Calculated properties

| compound | case | theory | remark | result |
|---|---|---|---|---|
| alpha-quartz silicon(IV) oxide | Au_Si, charge +1, spin 1, about C1 symmetry, nucleus: Au with 4 O at 1.87 to 1.89 Å, part of the defect and with the most spin | PBEsol on HSE06 geometries | - | net spin on the atom (in its Voronoi cell) 0.392 electrons |
| isolated neutral O–Pt diatomic system | lowest electronic state identified | scalar-relativistic r²SCAN | - | highest occupied orbital energy (0.5 Å apart) -4.48 eV; highest occupied orbital energy (0.6 Å apart) -5.31 eV; highest occupied orbital energy (0.7 Å apart) -4.86 eV; highest occupied orbital energy (0.8 Å apart) -4.59 eV; highest occupied orbital energy (0.9 Å apart) -4.38 eV; highest occupied orbital energy (1 Å apart) -4.33 eV |
| the reaction SiCl3CH3* → SiCl2CH3* + Cl* on Si-terminated CoSi2(111) | - | harmonic transition-state theory on optB88-vdW//rev-vdW-DF2 | the same calculation in rev-vdW-DF2 missed its lab check on barriers | log10 of the forward rate constant in s⁻¹ (200 °C) 0.4; log10 of the forward rate constant in s⁻¹ (300 °C) 2.5; log10 of the forward rate constant in s⁻¹ (400 °C) 3.9; log10 of the backward rate constant in s⁻¹ (300 °C, per site at unit coverages) -1.4; log10 of the reaction probability per collision from the gas (300 °C) -9.4 |
| low-density non-crystalline InGaZnO4 (mass density 5.53 g/cm³) | O atom (bonded to 1 In and 3 Zn at 1.99 to 2.20 Å), defect-free quenched configuration #4 | HSE06 on r²SCAN geometries | such values missed their lab check; a learned potential made the glass | quadrupole coupling C_Q of ¹⁷O -1.74 MHz |
| Sn-substituted InP (F-43m, 3.7% Sn occupancy on the In site, 7.3×10²⁰ cm⁻³) | ordered doping with neutral centers, lattice parameters constrained to undoped r2SCAN+rVV10 values, excluding spin-orbit coupling | HSE06 on r²SCAN geometries | this method missed its lab check; the Fermi level is uncertain; the sampled k-points may miss some valleys | Fermi level above the valence band edge 2.341 eV; rise of the absorption edge 1.048 eV |
| In-Ga-Zn oxide (amorphous, 10:1:1 metal atomic ratio) | In atom (bonded to 6 O at 2.12 to 2.26 Å), defect-free quenched configuration #4 | r²SCAN | such values missed their lab check, which had only other elements; a learned potential made the glass | quadrupole coupling C_Q of ¹¹⁵In -114 MHz; field-gradient asymmetry η 0.76 |
| gaseous bis(bis(trimethylsilyl)amido)tin (Sn(hmds)2) | C atom (bonded to 3 H and Si; one of 12 alike), single molecule in vacuum | PBEsol ΔSCF on r²SCAN+rVV10 geometries | - | core-level C 1s binding energy (from the vacuum level, calibrated to one measured line) 289.40 eV; core-level C 1s binding-energy shift (relative to C bonded to 4 H in gaseous CH4) -1.44 eV |
| amorphous In-Ga-Zn oxide (In:Ga:Zn = 5:1:3) | O atom (bonded to 4 Zn; 2.81 Å from the defect) at an O vacancy holding one H (charge +1; as H on metal; the missing O was bonded to 2 In and 2 Zn; nearest metals Zn at 1.7 Å, In at 2.5 Å, In at 2.7 Å, Zn at 2.8 Å and Ga at 3.1 Å) | HSE06 on r²SCAN geometries | such values missed their lab check; a learned potential made the glass; includes a lasting rearrangement of the glass | quadrupole coupling C_Q of ¹⁷O 2.45 MHz |